CaB$_{6}$ [Pm$\bar{3}$m] by LDA -> longitudinal wave velocity of the polycrystalline aggregate 10.34 km s⁻¹, S-wave velocity of the polycrystalline material 5.856 km s⁻¹, θ$_{D}$ from the mean sound velocity 906.4 K; vs observed: Debye temperature = 700 K (diffraction, x-ray)